Relaxed structures from a DFT study of interstitial H near the interface of SiO2 on the polar faces of Al0.25Ga0.75N

They can include metastable forms and reference structures, such as a clean host or a free molecule. Learned potentials proposed many of the starting structures, and made any amorphous part.

A periodic cell (Al20Ga59H7N75O73Si33, charge -1), relaxed in r2SCAN:
267
Lattice="11.4786 0 0 -0.4415 11.4701 0 0.8757 -0.6175 24.9292" pbc="T T T"
N 2.3 8.834 0.42
N 8.481 7.166 0.474
N 4.622 11.049 0.6
N 9.416 4.154 0.688
N 6.246 4.88 0.74
N 3.314 5.684 0.682
N 0.166 6.445 0.679
N 5.413 7.922 0.687
N 1.884 0.439 0.833
N 10.758 9.565 0.811
N 7.796 10.313 0.846
N 10.379 1.117 0.933
N 7.235 1.891 0.877
N 4.142 2.683 0.95
N 1.03 3.399 0.855
Ga 1.941 7.01 1.236
Ga 10.286 7.711 1.207
Ga 4.075 9.284 1.25
Al 1.055 10.085 1.245
Ga 3.744 0.839 1.321
Ga 8.036 5.398 1.256
Ga 7.215 8.505 1.315
Ga 6.798 0.07 1.364
Ga 9.025 2.387 1.417
Ga 2.792 3.962 1.427
Ga 11.163 4.72 1.37
Al 5.022 6.159 1.374
Al 0.596 1.659 1.464
Ga 5.917 3.158 1.503
Al 9.5 10.834 1.466
N 10.203 7.704 3.144
N 1.124 10.069 3.122
N 8.033 5.429 3.243
N 2.05 6.943 3.169
N 4.056 9.205 3.245
N 6.776 0.073 3.313
N 3.742 0.855 3.289
N 0.628 1.663 3.326
N 11.184 4.733 3.31
N 5.027 6.2 3.276
N 7.132 8.482 3.26
N 9.469 10.768 3.333
N 8.988 2.401 3.36
N 5.919 3.195 3.416
N 2.823 3.975 3.362
Ga 1.955 0.341 3.862
Ga 10.335 1.102 3.936
Ga 4.132 2.643 3.949
Ga 1.028 3.458 3.949
Ga 9.415 4.218 3.928
Al 6.329 4.964 3.923
Al 3.281 5.729 3.891
Ga 0.203 6.597 3.906
Ga 8.499 7.216 3.873
Al 5.395 7.984 3.867
Al 2.237 8.71 3.911
Ga 10.867 9.427 3.889
Ga 7.68 10.261 3.92
Ga 4.561 10.989 3.918
Ga 7.22 1.861 3.968
H 0.631 8.238 4.5
N 1.941 0.33 5.822
N 6.33 4.967 5.824
N 3.235 5.752 5.809
N 8.531 7.241 5.842
N 5.424 8.02 5.787
N 10.318 1.116 5.876
N 7.194 1.834 5.91
N 4.119 2.643 5.894
N 1 3.432 5.888
N 9.441 4.206 5.883
N 0.183 6.404 5.919
N 2.443 8.738 5.876
N 10.744 9.54 5.865
N 7.618 10.307 5.885
N 4.604 11.006 5.893
Al 1.925 6.978 6.436
Al 6.765 0.084 6.483
Ga 3.699 0.83 6.474
Ga 0.622 1.611 6.468
Ga 8.982 2.396 6.457
Ga 5.902 3.182 6.489
Ga 2.783 3.955 6.452
Al 11.183 4.674 6.471
Ga 8.088 5.463 6.514
Ga 5.012 6.243 6.497
Ga 10.318 7.739 6.457
Ga 7.186 8.498 6.491
Al 4.159 9.253 6.463
Ga 1.056 10.014 6.455
Ga 9.42 10.789 6.463
N 6.764 0.105 8.387
N 3.675 0.879 8.442
N 0.654 1.57 8.422
N 8.978 2.381 8.385
N 2.816 3.911 8.396
N 11.184 4.646 8.363
N 1.939 6.95 8.351
N 10.278 7.763 8.418
N 4.197 9.229 8.387
N 1.071 10.09 8.436
N 9.433 10.772 8.41
N 5.87 3.222 8.451
N 8.041 5.439 8.477
N 5.068 6.241 8.505
N 7.141 8.474 8.469
Al 4.122 2.669 8.941
Ga 0.118 6.451 8.935
Ga 2.392 8.758 8.908
Al 1.958 0.362 9.044
Ga 10.313 1.104 8.978
Ga 7.212 1.903 9.027
Ga 1.039 3.381 9.041
Ga 9.417 4.158 9.028
Ga 3.286 5.673 9.034
Ga 7.657 10.276 9.006
Ga 4.567 11.039 9.029
Al 6.327 4.946 9.134
Ga 8.521 7.235 9.107
Ga 10.778 9.531 9.062
Al 5.433 8.002 9.155
N 4.091 2.719 10.785
N 10.307 1.119 10.89
N 9.436 4.097 10.945
N 0.157 6.481 10.869
N 2.368 8.684 10.856
N 7.692 10.284 10.93
N 1.99 0.383 11.002
N 7.261 1.909 10.983
N 1.002 3.302 10.993
N 3.212 5.713 11.028
N 4.538 11.018 11.027
N 6.321 4.926 11.104
N 8.54 7.236 11.056
N 10.828 9.57 11.075
Al 1.882 6.947 11.159
N 5.35 8.072 11.157
Ga 6.797 0.11 11.531
Ga 3.8 0.99 11.49
Ga 11.206 4.668 11.52
Ga 9.438 10.825 11.516
Al 0.556 1.537 11.569
Al 9.024 2.364 11.568
Ga 5.826 3.076 11.581
Ga 1.176 10.041 11.551
Ga 2.755 3.886 11.662
Ga 8.166 5.402 11.669
Ga 10.338 7.732 11.741
Ga 7.225 8.533 11.695
Al 3.948 9.329 11.663
Ga 4.981 6.21 11.802
O 5.095 1.986 13.045
O 2.701 9.736 13.116
O 11.724 0.965 13.194
H 2.811 3.773 13.182
O 6.957 -0.069 13.304
O 9.309 2.127 13.264
O 11.395 5.126 13.266
H 10.544 7.847 13.256
O 8.697 5.256 13.392
O 7.538 8.908 13.467
O 4.999 6.039 13.635
O 9.102 11.032 13.762
Si 10.303 1.078 13.968
Si 7.52 10.405 14.047
Si 10.092 5.234 14.191
Si 5.227 2.274 14.65
O 3.287 7.697 14.651
Si 3.023 9.281 14.687
O 6.4 3.419 14.785
O 4.412 10.047 14.923
Si 4.155 6.356 14.969
O 3.752 2.711 15.16
O 10.165 4.003 15.235
O 10.112 6.55 15.179
O 3.011 5.228 15.25
O 10.634 1.458 15.506
O 5.637 1.021 15.575
O 6.943 10.472 15.571
O 1.168 3.233 15.686
Si 2.704 3.744 15.825
O 1.899 9.558 15.821
O 7.769 5.589 15.907
Si 5.399 10.918 15.861
Si 11.08 2.952 16.016
Si 7.14 4.073 16.079
O 5.063 6.58 16.338
Si 8.966 6.67 16.293
O 8.651 8.268 16.526
O 10.929 9.67 16.649
O 8.152 3.005 16.753
O 5.942 4.268 17.162
Si 0.978 9.403 17.163
O 2.987 3.782 17.395
Si 9.482 9.4 17.356
O 4.918 10.562 17.354
O 10.643 3.064 17.586
O 8.617 10.749 17.639
Si 5.601 5.768 17.671
O 9.485 6.183 17.75
O 1.075 7.941 17.906
Si 9.088 2.969 18.088
O 1.449 10.544 18.236
O 6.931 6.286 18.495
Si 3.137 4.616 18.749
O 4.395 5.644 18.729
Si 5.384 -0.447 18.903
O 8.906 1.592 18.891
Si 8.443 5.788 18.93
O 9.889 8.916 18.852
Si 8.483 0.044 18.974
O 1.832 5.548 18.959
O 4.487 0.9 19.077
O 8.595 4.173 19.072
O 6.907 -0.044 19.179
Si 1.387 7.072 19.27
Si 1.697 -0.364 19.763
O 3.399 3.442 19.814
O 4.458 9.741 19.787
O 2.117 1.185 19.965
O 2.616 7.822 19.998
Si 3.604 1.86 20.066
Si 9.969 9.845 20.193
O 11.197 10.886 20.17
O 8.913 6.513 20.288
O 11.583 6.884 20.264
O 8.664 10.778 20.278
Si 3.281 9.111 20.718
O 2.152 10.268 20.809
Si 10.201 7.126 21.065
O 10.079 8.722 21.325
O 4.398 1.89 21.464
O 5.804 -0.274 22.09
O 3.658 8.656 22.229
Si 5.277 1.153 22.582
O 10.106 6.456 22.562
O 5.372 4.172 23.185
O 1.571 7.308 23.21
O 6.153 8.631 23.157
O 11.489 4.274 23.264
O 2.769 4.692 23.306
O 6.475 1.926 23.359
O 10.209 1.913 23.386
O 8.794 4.1 23.377
O 7.397 6.253 23.386
O 1.547 0.875 23.459
O 4.689 6.591 23.519
Si 2.71 8.378 23.544
O 8.202 -0.57 23.58
O 8.743 8.329 23.555
Ga 6.016 10.363 23.55
O 10.334 10.354 23.584
O 4.132 0.679 23.701
Ga 7.032 3.711 23.727
Ga 1.208 5.564 23.671
Si 8.952 6.741 23.676
O 2.028 9.872 23.651
Si 10.224 3.459 23.8
Si 4.223 5.051 23.819
Si 6.147 7.231 23.841
Ga 11.289 0.586 23.888
Si 2.726 -0.039 24.011
Si 8.873 9.854 24.004
H 11.562 9.049 24.722
H 8.076 1.243 24.781
H 1.928 2.78 24.759
H 5.105 2.105 24.866

A periodic cell (Al20Ga59H7N75O73Si33, charge -1), relaxed in r2SCAN:
267
Lattice="11.4786 0 0 -0.4415 11.4701 0 0.8757 -0.6175 24.9292" pbc="T T T"
N 8.493 7.163 0.497
N 2.298 8.832 0.45
N 5.429 7.958 0.645
N 4.625 11.065 0.576
N 9.386 4.154 0.69
N 6.233 4.891 0.716
N 3.295 5.713 0.686
N 0.168 6.438 0.719
N 7.24 1.886 0.832
N 1.004 3.383 0.818
N 7.792 10.323 0.835
N 1.883 0.41 0.866
N 10.374 1.122 0.928
N 4.127 2.695 0.924
N 10.757 9.556 0.852
Ga 10.295 7.7 1.249
Ga 4.096 9.303 1.217
Ga 6.796 0.08 1.35
Ga 3.749 0.857 1.332
Ga 8.006 5.395 1.291
Al 5.022 6.195 1.339
Ga 1.937 7.011 1.303
Ga 7.221 8.513 1.306
Al 1.057 10.058 1.296
Ga 9.013 2.385 1.412
Ga 2.764 3.968 1.388
Ga 11.141 4.692 1.35
Al 9.488 10.847 1.446
Al 0.593 1.649 1.462
Ga 5.918 3.153 1.46
N 5.031 6.322 3.187
N 10.275 7.707 3.225
N 4.107 9.252 3.219
N 1.11 9.975 3.21
N 6.786 0.069 3.299
N 3.734 0.884 3.297
N 0.621 1.627 3.323
N 5.967 3.138 3.345
N 2.722 3.972 3.292
N 11.137 4.69 3.293
N 7.974 5.431 3.27
N 2.008 6.98 3.282
N 7.177 8.495 3.254
N 9.453 10.788 3.317
N 8.992 2.394 3.354
Al 5.431 8.013 3.842
Ga 1.968 0.335 3.878
Ga 10.331 1.116 3.936
Ga 1.005 3.431 3.933
Ga 9.354 4.216 3.93
Ga 0.191 6.471 3.877
Ga 8.498 7.195 3.893
Al 2.395 8.738 3.884
Ga 10.788 9.49 3.866
Ga 7.671 10.267 3.918
Ga 4.57 11.044 3.915
Ga 7.226 1.855 3.954
Ga 4.146 2.76 3.959
Al 6.158 4.941 3.963
Al 3.389 5.641 3.957
H 4.579 4.527 4.561
N 1.939 0.344 5.83
N 5.418 8.028 5.774
N 2.404 8.75 5.822
N 10.778 9.517 5.819
N 10.323 1.115 5.875
N 7.196 1.841 5.904
N 4.114 2.628 5.92
N 1.001 3.449 5.877
N 9.453 4.215 5.883
N 6.376 4.989 5.878
N 3.202 5.795 5.881
N 0.181 6.458 5.864
N 8.529 7.254 5.855
N 7.627 10.312 5.882
N 4.604 11.007 5.89
Al 1.912 7.003 6.441
Al 4.147 9.254 6.446
Ga 9.434 10.784 6.449
Al 6.768 0.093 6.481
Ga 3.703 0.837 6.481
Ga 0.623 1.632 6.468
Ga 8.982 2.404 6.455
Ga 5.9 3.198 6.489
Ga 2.793 3.97 6.457
Al 11.191 4.699 6.453
Ga 8.104 5.472 6.535
Ga 5.013 6.24 6.506
Ga 10.303 7.747 6.455
Ga 7.175 8.505 6.492
Ga 1.059 10.039 6.45
N 11.189 4.671 8.347
N 6.765 0.111 8.386
N 0.654 1.584 8.422
N 8.982 2.39 8.384
N 2.813 3.921 8.405
N 1.921 6.976 8.356
N 10.277 7.777 8.413
N 4.184 9.234 8.371
N 1.068 10.102 8.427
N 9.442 10.773 8.394
N 3.675 0.882 8.45
N 5.873 3.229 8.459
N 8.052 5.452 8.498
N 5.067 6.253 8.518
N 7.137 8.485 8.47
Al 4.122 2.678 8.94
Ga 0.112 6.468 8.948
Ga 2.385 8.774 8.919
Al 1.958 0.374 9.045
Ga 10.315 1.11 8.971
Ga 7.212 1.913 9.025
Ga 1.039 3.397 9.039
Ga 9.425 4.169 9.028
Ga 3.279 5.69 9.026
Ga 7.66 10.285 9.001
Ga 4.567 11.044 9.026
Al 6.329 4.956 9.136
Ga 8.519 7.248 9.113
Ga 10.782 9.54 9.069
Al 5.427 8.011 9.155
N 4.091 2.729 10.785
N 10.306 1.125 10.883
N 9.441 4.105 10.946
N 0.153 6.493 10.878
N 2.366 8.698 10.861
N 7.695 10.294 10.927
N 1.989 0.392 11.003
N 7.262 1.917 10.983
N 0.999 3.313 10.992
N 3.208 5.726 11.026
N 4.539 11.025 11.026
N 6.322 4.935 11.108
N 8.541 7.25 11.061
N 10.829 9.579 11.078
Al 1.88 6.959 11.163
N 5.348 8.084 11.157
Ga 6.798 0.118 11.529
Ga 3.802 0.999 11.489
Ga 11.207 4.676 11.528
Ga 9.438 10.835 11.519
Al 0.554 1.546 11.566
Al 9.025 2.371 11.564
Ga 5.827 3.085 11.58
Ga 1.177 10.054 11.565
Ga 2.756 3.896 11.658
Ga 8.167 5.411 11.667
Ga 7.222 8.544 11.695
Al 3.948 9.339 11.666
Ga 4.979 6.218 11.8
Ga 10.335 7.744 11.751
O 5.092 1.988 13.043
O 2.691 9.747 13.12
O 11.719 0.963 13.188
H 2.809 3.788 13.178
O 6.953 -0.06 13.302
O 9.31 2.132 13.26
O 11.399 5.134 13.273
H 10.544 7.865 13.265
O 8.7 5.266 13.389
O 7.531 8.917 13.468
O 4.995 6.046 13.634
O 9.096 11.038 13.764
Si 10.301 1.082 13.966
Si 7.513 10.413 14.05
Si 10.092 5.239 14.194
Si 5.221 2.279 14.649
O 3.286 7.705 14.649
Si 3.016 9.288 14.69
O 6.396 3.423 14.781
O 4.403 10.058 14.925
Si 4.152 6.363 14.969
O 3.746 2.719 15.155
O 10.159 4.005 15.234
O 10.111 6.552 15.185
O 3.007 5.236 15.252
O 10.635 1.461 15.503
O 5.63 1.029 15.579
O 6.933 10.479 15.574
O 1.164 3.24 15.685
Si 2.699 3.752 15.823
O 1.893 9.559 15.825
O 7.766 5.589 15.907
Si 5.389 10.926 15.867
Si 11.077 2.956 16.015
Si 7.135 4.075 16.077
O 5.06 6.585 16.338
Si 8.961 6.67 16.296
O 8.644 8.267 16.526
O 10.924 9.665 16.652
O 8.146 3.005 16.75
O 5.937 4.271 17.159
Si 0.973 9.401 17.167
O 2.981 3.786 17.394
Si 9.476 9.397 17.358
O 4.902 10.57 17.359
O 10.637 3.065 17.584
O 8.614 10.747 17.638
Si 5.597 5.77 17.671
O 9.479 6.183 17.754
O 1.074 7.94 17.912
Si 9.082 2.968 18.086
O 1.442 10.543 18.24
O 6.927 6.286 18.497
Si 3.133 4.617 18.75
O 4.39 5.646 18.728
Si 5.375 -0.448 18.912
O 8.899 1.59 18.888
Si 8.438 5.785 18.934
O 9.88 8.912 18.854
Si 8.477 0.042 18.972
O 1.829 5.549 18.965
O 4.481 0.898 19.099
O 8.588 4.171 19.071
O 6.902 -0.048 19.176
Si 1.384 7.073 19.278
Si 1.688 -0.365 19.766
O 3.394 3.441 19.813
O 4.451 9.737 19.794
O 2.099 1.187 19.961
O 2.608 7.824 20.013
Si 3.585 1.86 20.075
Si 9.959 9.84 20.195
O 11.189 10.877 20.176
O 8.91 6.504 20.294
O 11.578 6.888 20.268
O 8.657 10.777 20.277
Si 3.273 9.114 20.73
O 2.147 10.275 20.816
Si 10.196 7.122 21.071
O 10.062 8.718 21.329
O 4.35 1.889 21.488
O 5.8 -0.261 22.07
O 3.642 8.663 22.247
Si 5.256 1.151 22.585
O 10.115 6.452 22.57
O 6.171 8.64 23.094
O 5.356 4.192 23.194
O 1.555 7.311 23.241
O 6.453 1.937 23.346
O 11.486 4.277 23.297
O 2.762 4.717 23.3
O 10.216 1.916 23.378
O 8.787 4.096 23.354
O 7.41 6.256 23.377
O 8.217 -0.576 23.542
O 1.555 0.867 23.483
O 4.694 6.616 23.513
Ga 6.027 10.368 23.519
O 8.755 8.321 23.569
Si 2.7 8.375 23.565
O 10.349 10.347 23.598
O 4.133 0.642 23.713
Ga 7.021 3.723 23.715
Ga 1.203 5.569 23.7
Si 8.965 6.732 23.688
O 2.005 9.859 23.67
Si 10.209 3.46 23.804
Si 4.211 5.081 23.821
Si 6.163 7.252 23.806
Ga 11.29 0.588 23.886
Si 2.723 -0.061 24.037
Si 8.88 9.852 23.995
H 8.107 1.223 24.737
H 1.876 2.744 24.723
H 5.088 2.107 24.84
H 11.581 9.028 24.76

A periodic cell (Al20Ga59H7N75O73Si33, charge +1), relaxed in r2SCAN:
267
Lattice="11.4786 0 0 -0.4415 11.4701 0 0.8757 -0.6175 24.9292" pbc="T T T"
N 2.275 8.827 0.424
N 8.48 7.16 0.483
N 4.614 11.059 0.566
N 9.389 4.142 0.68
N 6.233 4.872 0.73
N 3.272 5.701 0.698
N 0.144 6.434 0.693
N 5.403 7.916 0.677
N 1.02 3.382 0.838
N 10.737 9.551 0.839
N 7.771 10.308 0.841
N 1.867 0.405 0.854
N 10.361 1.119 0.926
N 7.214 1.886 0.865
N 4.122 2.687 0.942
Ga 8.019 5.391 1.238
Ga 1.906 7.021 1.242
Ga 10.28 7.7 1.217
Ga 4.065 9.3 1.162
Ga 6.779 0.068 1.337
Ga 3.731 0.84 1.287
Ga 11.141 4.687 1.323
Al 5.001 6.142 1.333
Ga 7.206 8.499 1.281
Al 1.034 10.059 1.261
Al 0.582 1.645 1.444
Ga 9.002 2.379 1.396
Ga 2.771 3.962 1.41
Al 9.472 10.844 1.427
Ga 5.9 3.153 1.488
N 8.029 5.447 3.24
N 4.987 6.185 3.235
N 1.963 7.008 3.242
N 10.262 7.717 3.209
N 4.065 9.236 3.166
N 1.081 9.985 3.186
N 6.768 0.073 3.303
N 3.718 0.851 3.272
N 0.618 1.639 3.312
N 8.966 2.399 3.346
N 11.162 4.682 3.276
N 7.126 8.468 3.257
N 9.43 10.787 3.31
N 5.907 3.197 3.406
N 2.798 3.988 3.35
Al 5.348 7.963 3.715
Ga 1.942 0.326 3.863
Ga 10.319 1.123 3.914
Ga 4.116 2.649 3.93
Ga 1.024 3.429 3.935
Ga 9.388 4.204 3.916
Al 6.316 4.968 3.901
Al 3.249 5.737 3.886
Ga 0.158 6.472 3.852
Ga 8.503 7.218 3.873
Al 2.355 8.761 3.856
Ga 10.773 9.498 3.851
Ga 7.653 10.257 3.894
Ga 4.558 11.016 3.894
Ga 7.205 1.863 3.96
N 5.233 8.03 5.655
H 6.051 8.642 5.66
N 1.941 0.345 5.816
N 6.344 4.984 5.806
N 3.258 5.77 5.798
N 0.212 6.435 5.836
N 8.582 7.225 5.849
N 2.363 8.748 5.795
N 10.771 9.514 5.81
N 10.33 1.127 5.856
N 7.197 1.827 5.902
N 4.123 2.656 5.876
N 1.007 3.449 5.871
N 9.45 4.212 5.87
N 7.635 10.292 5.885
N 4.598 11.003 5.875
Ga 2.791 3.966 6.449
Al 1.941 6.983 6.413
Al 6.759 0.084 6.497
Ga 3.7 0.853 6.474
Ga 0.632 1.634 6.472
Ga 8.984 2.398 6.458
Ga 5.905 3.184 6.482
Al 11.194 4.69 6.453
Ga 8.097 5.445 6.53
Ga 5.029 6.222 6.506
Ga 10.39 7.727 6.463
Al 4.045 9.298 6.458
Ga 1.045 10.048 6.46
Ga 9.477 10.821 6.453
Ga 7.613 8.575 6.716
N 11.198 4.674 8.339
N 1.945 6.969 8.313
N 6.772 0.109 8.391
N 3.685 0.892 8.429
N 0.665 1.583 8.416
N 8.989 2.385 8.377
N 5.88 3.238 8.437
N 2.827 3.93 8.385
N 10.297 7.776 8.415
N 4.188 9.237 8.357
N 1.078 10.102 8.427
N 9.453 10.772 8.39
N 8.054 5.451 8.48
N 5.083 6.263 8.485
N 7.184 8.492 8.535
Al 4.13 2.684 8.942
Ga 2.385 8.761 8.935
Ga 10.329 1.113 8.989
Ga 7.219 1.921 9.034
Ga 1.049 3.397 9.043
Ga 9.437 4.161 9.03
Ga 3.286 5.695 9.033
Ga 0.146 6.463 8.957
Ga 4.568 11.053 9.043
Al 1.973 0.378 9.062
Al 6.336 4.956 9.142
Ga 10.797 9.547 9.105
Ga 7.682 10.336 9.067
Ga 8.57 7.209 9.176
Al 5.43 8.019 9.16
N 4.102 2.736 10.776
N 10.317 1.123 10.887
N 9.449 4.107 10.937
N 0.175 6.495 10.878
N 2.378 8.692 10.866
N 2.011 0.399 11.008
N 7.268 1.924 10.983
N 1.008 3.315 10.986
N 3.222 5.731 11.013
N 7.716 10.306 10.962
N 4.548 11.032 11.025
N 6.331 4.94 11.097
N 8.565 7.245 11.093
N 5.363 8.089 11.142
N 10.847 9.587 11.098
Al 1.895 6.96 11.219
Ga 3.823 1.017 11.536
Ga 11.213 4.675 11.534
Ga 6.803 0.128 11.551
Al 0.567 1.545 11.575
Al 9.037 2.373 11.571
Ga 5.829 3.09 11.588
Ga 1.203 10.065 11.611
Ga 9.46 10.844 11.592
Ga 2.766 3.899 11.655
Ga 8.173 5.4 11.687
Ga 7.234 8.547 11.713
Al 3.958 9.347 11.671
Ga 4.99 6.221 11.807
Ga 10.366 7.748 11.781
O 5.067 1.963 13.027
O 2.668 9.777 13.109
O 11.723 0.939 13.185
H 2.818 3.8 13.173
O 6.955 -0.054 13.316
O 9.326 2.128 13.26
O 11.395 5.146 13.269
H 10.59 7.87 13.291
O 8.699 5.23 13.394
O 7.529 8.916 13.478
O 4.996 6.034 13.627
O 9.099 11.033 13.747
Si 10.312 1.08 13.978
Si 7.506 10.411 14.066
Si 10.091 5.229 14.204
Si 5.201 2.269 14.645
O 3.265 7.698 14.567
Si 3.004 9.282 14.681
O 6.383 3.406 14.753
O 4.405 10.033 14.896
Si 4.133 6.364 14.953
O 3.727 2.722 15.13
O 10.162 3.992 15.23
O 2.99 5.235 15.232
O 10.097 6.55 15.175
O 10.639 1.452 15.511
O 5.598 1.012 15.564
O 6.92 10.478 15.583
O 1.156 3.236 15.689
Si 2.689 3.753 15.821
O 1.897 9.543 15.825
O 7.748 5.595 15.88
Si 5.366 10.912 15.861
Si 11.073 2.95 16.03
Si 7.115 4.08 16.053
O 5.026 6.608 16.322
Si 8.943 6.671 16.286
O 8.638 8.27 16.514
O 10.924 9.655 16.638
O 8.125 3.016 16.734
O 5.904 4.287 17.115
Si 0.967 9.39 17.167
Si 9.477 9.394 17.348
O 4.856 10.559 17.343
O 2.985 3.786 17.386
O 10.614 3.062 17.59
Si 5.573 5.781 17.649
O 8.624 10.75 17.624
O 9.458 6.178 17.742
O 1.069 7.926 17.902
Si 9.052 2.97 18.078
O 1.432 10.53 18.243
O 6.906 6.29 18.473
Si 3.126 4.614 18.744
O 4.376 5.651 18.716
O 9.881 8.91 18.846
Si 5.36 -0.462 18.898
O 8.861 1.591 18.875
Si 8.411 5.784 18.918
Si 8.467 0.036 18.953
O 1.814 5.535 18.967
O 6.892 -0.084 19.145
O 4.481 0.89 19.109
O 8.556 4.17 19.064
Si 1.369 7.06 19.268
Si 1.679 -0.37 19.765
O 3.393 3.438 19.808
O 4.441 9.722 19.785
O 2.091 1.182 19.96
O 2.586 7.812 20.017
Si 3.576 1.857 20.068
Si 9.948 9.84 20.185
O 11.184 10.871 20.191
O 8.882 6.502 20.284
O 11.56 6.883 20.259
O 8.648 10.78 20.264
Si 3.258 9.107 20.711
O 2.143 10.275 20.819
Si 10.173 7.123 21.045
O 10.033 8.715 21.325
O 4.33 1.891 21.496
O 5.785 -0.263 22.059
O 3.632 8.659 22.238
Si 5.24 1.148 22.576
O 10.098 6.446 22.554
O 5.337 4.158 23.227
O 1.527 7.307 23.227
O 6.141 8.628 23.154
O 11.474 4.254 23.28
O 2.737 4.696 23.318
O 6.442 1.914 23.365
O 10.177 1.895 23.384
O 8.774 4.097 23.374
O 7.389 6.237 23.386
O 1.538 0.88 23.493
O 4.675 6.589 23.52
Si 2.671 8.376 23.529
Ga 6.018 10.371 23.496
O 8.205 -0.573 23.562
O 8.723 8.31 23.572
O 10.338 10.329 23.624
O 4.126 0.633 23.723
Ga 7.013 3.694 23.703
Ga 1.173 5.564 23.655
Si 8.948 6.722 23.662
O 1.974 9.857 23.665
Si 10.198 3.443 23.786
Si 4.189 5.058 23.821
Si 6.141 7.221 23.819
Ga 11.273 0.578 23.865
Si 2.706 -0.063 24.018
Si 8.861 9.84 23.991
H 1.923 2.752 24.741
H 11.553 9.029 24.747
H 8.054 1.241 24.768
H 5.094 2.115 24.857
